crystal, space group, case, theory, remark, result
rhombohedral Ge5S4Te, R-3m, -, DFT-PBEsol, -, minimum optical phonon frequency ω_min at the Γ point (imaginary modes negative) -103.9 cm^-1
cubic Hf3SiO8, P-43m, -, DFT-r2SCAN, -, Poisson's ratio νH in the Hill approximation 0.324; polycrystalline longitudinal elastic wave velocity vl 6.544 km s⁻¹; transverse sound velocity vt of the polycrystalline aggregate 3.338 km s⁻¹; Debye temperature from elastic constants 511.9 K
rhombohedral Na2TaBiO6, R3, "(0001) biaxial strain, ε = -0.8%", DFT-r2SCAN, -, V/N 12.3 A^3/atom
tetragonal Sr2CuN2, I4/mmm, -, DFT-PBEsol, -, basal-plane resistivity scaling figure of merit (ρ0λ) 16.66 10⁻¹⁶ Ω m²; ρ × λ parallel to the c axis 25.89 10⁻¹⁶ Ω m²; Poisson's ratio νH in the Hill approximation 0.291; polycrystalline longitudinal elastic wave velocity vl 5.027 km s⁻¹; transverse sound velocity vt of the polycrystalline aggregate 2.730 km s⁻¹; Debye temperature from elastic constants 347.8 K
V3PtB4, Pmmm, -, r²SCAN+SOC, -, ΔEf -0.74 eV per atom
orthorhombic Ba3SSe2, Immm, -, DFT-PBEsol, -, V/N 34.1 A^3/atom
rhombohedral barium bismuthate, -, "(11-20) biaxial strain, ε = +2.25%", DFT-r2SCAN, "doubtful: the cells may differ in a second way, such as a distortion that only some of them made, so their differences needn't come from the stated change", ε⊥ (normal to the (11-20) plane) -2.613 %
orthorhombic Li2CdCl2Br2, Cmmm, -, r²SCAN+D4, doubtful, directional harmonic mean hole mass ⟨1/mh*⟩⁻¹ 0.759 m_e
monoclinic Cd3In3Bi3SeS2, Cm, -, rVV10, -, "near-Fermi-level density of states (DOS, window half-width ≈ 0.4 eV) 0.115 states/eV per atom"
Z-phase TaCrN, -, -, DFT-r2SCAN, -, V/N 11.0 A^3/atom
Zn6S3Se2Te, R3m, -, vdW-DF2, doubtful: it includes the strain energy of another functional's geometry, ΔEf -0.76 eV per atom
TaIr, P4/mmm, +1% uniaxial strain along [100], DFT-HSE06, -, "near-Fermi-level density of states (DOS, window half-width ≈ 0.2 eV) 0.611 states/eV per atom; mean carrier speed at the Fermi energy 7.382 10⁵ m/s; total energy per atom referenced to zero strain 1.059 meV/atom; σ_uniaxial (tensile > 0) 3.242 GPa"
hexagonal TiVP, P-62m, -, MACE-MPA-0 (machine-learned potential), without LO-TO splitting, highest Γ-point phonon frequency 468 cm^-1
tetragonal Li3AgBr4, I-42m, -, r²SCAN+SOC, -, ΔEf -1.50 eV per atom
trigonal Ba3SrTaNbS9, P3m1, -, DFT-PBEsol, -, minimum optical phonon frequency ω_min at the Γ point (imaginary modes negative) -99.71 cm^-1
monoclinic Mg2Au2Al, C2/m, -, DFT-PBEsol, -, V/N 18.6 A^3/atom
AlGa2P2Sb, Imm2, -, DFT-HSE06, -, calculated band gap 1.46 eV
trigonal SrMgAg2In2, P-3m1, -, DFT-HSE06, without LO-TO splitting, highest Γ-point phonon frequency 178 cm^-1
tetragonal SrMgO2, P4/mmm, -, DFT-r2SCAN, -, ΔEf -2.58 eV per atom
monoclinic Ag5Sn, C2, -, MACE-MPA-0 (machine-learned potential), -, minimum optical phonon frequency ω_min at the Γ point (imaginary modes negative) 54.65 cm^-1
orthorhombic Ti2LiAl3, Cmmm, -, DFT-HSE06, doubtful: it includes the strain energy of another functional's geometry, ΔEf -0.35 eV per atom
tetragonal silver zinc phosphate (AgZnPO4), I-4, "ε_biax = +1.6% in the (001) plane, all other strains zero", r²SCAN+D3(BJ), without LO-TO splitting, highest Γ-point phonon frequency 1010 cm^-1
tetragonal Mn2IrGe, P4/mmm, -, DFT-HSE06, -, minimum optical phonon frequency ω_min at the Γ point (imaginary modes negative) 125.1 cm^-1
rhombohedral Pr2AlNiO6, R-3, -, optB88-vdW+U+SOC, -, maximum local spin moment 1.860 μB; largest single-atom μ_orb (magnitude) 0.415 μB